DFT results

rev-vdW-DF2 gives SiC on Si-terminated Mo₃Si(110) (remark: this method missed its lab check) an E_f [CH₄(g)/SiH₄(g)/H₂(g) reference] of 1.39 eV.
PBEsol on HSE06 geometries gives Pt substituting for Zn in B4 ZnO (charge +1, spin 1/2, about Cs symmetry, nucleus: Pt with 5 O at 2.03 to 2.21 Å, part of the defect and with the most spin) a net spin within the atom's Voronoi cell of 0.457 electrons.
r²SCAN predicts that an In atom (neighbours O at 2.10, 2.10, 2.16, 2.17, 2.21 and 2.45 Å; nearest metal Ga at 3.06 Å; 5.3 Å from the defect) at an O vacancy holding one H (charge 0; as H on metal; the missing O was bonded to 2 In, 1 Ga and 1 Zn; nearest metals In at 1.9 Å, In at 2.1 Å, Zn at 2.2 Å, Ga at 3.3 Å and Ga at 3.4 Å) in amorphous InGaZnO₄ (remark: not checked against measurements; a learned potential made the glass; it may ionize in a larger cell; this method's Ga and In couplings were 30 to 70% too small in two measured radicals; the isotropic part lacks core polarization; this form is never the stable one in HSE06) has a Fermi contact term for ¹¹⁵In of 127 MHz, a ¹¹⁵In HFCC (smallest-magnitude principal component) of 125 MHz, a middle eigenvalue of the In-115 hyperfine matrix (ordered by magnitude) of 125 MHz and a principal value of A(¹¹⁵In) with the largest magnitude of 130 MHz.
r²SCAN on r²SCAN+rVV10 geometries gives a Cl atom (bonded to Ge of the surface) of reacted SiH2Cl2 (split into ClH2Si (on Ge) and Cl (on Ge)) on clean (100) surface of germanium with p(2×2) ordering of buckled dimers (0.78 nm⁻² coverage) (remark: other products may be lower) an atoms-in-molecules (AIM) charge on Cl in the ground state of -0.57 e, a Bader charge on core-ionised Cl, counting the hole's positive charge of 0.07 e and an increase in the adsorbate's Bader electron population with the core hole (an overestimate of the charge transfer) of 0.29.
r²SCAN+rVV10 predicts that pseudomorphic Os on 1L-MoS₂ (remark: this method missed its lab check on wetting) has a formation energy per atom of monolayer 1 relative to the unstrained bulk metal (negative = wetting) of 3.80 eV, an energy change per atom on transferring metal from its unstrained bulk to monolayer 2 of 0.88 eV, an energy change per atom on transferring metal from its unstrained bulk to monolayer 3 of 0.93 eV, a surface energy change Δγ at 1 ML, with the film metal referenced to its bulk of 6.98 J m-2 and an adsorption energy per atom of the first monolayer, free-atom reference (positive = exothermic) of 4.76 eV.
r²SCAN+rVV10 gives wurtzite GaN alloyed with Sc at 8.33% of the cation sites ((0001) film, +2% biaxial strain, Ga₄₄Sc₄N₄₈ SQS cell, homogeneous polarization switching via the h-BN-like structure) (remark: not checked against measurements) a switching barrier E_b of 414.0 meV per formula unit and an energy of the switched state relative to the initial state, with the dopant sites unchanged of 0.0 meV per formula unit.
LDA + Kubo-Greenwood on PBEsol geometries gives random vacancies on the Mo sublattice of Mo₂N (molybdenum nitride) [I4₁/amd] (c = 6.2/100 per lattice site, or 9% relative to Mo sites only, static ions, directional average) (remark: not checked against measurements; the perfect host distorts too; even the perfect host changes shape in PBEsol, so it may not keep this structure) a ρ_res of 138 μΩ-cm and a specific residual resistivity of the defects ρ_0/c of 22 μΩ cm per % of sites.
r²SCAN on HSE06 geometries predicts that Mn substituting for Si in β-Si₃N₄ (charge 0, spin 3/2, about Cs symmetry, nucleus: Si with 4 N at 1.72 to 1.74 Å, 3.07 Å from the atom with the most spin) has a net spin within the atom's Voronoi cell of 0.011 electrons.